Calculated properties

We ran PBE+D3(BJ) on ordered In0.5Ga0.5Te [R3m] and found that its formation energy is -0.27 eV per atom. We ran DFT (LDA) on Ge2Si [Fm-3m] and found that its formation energy is 0.36 eV per atom.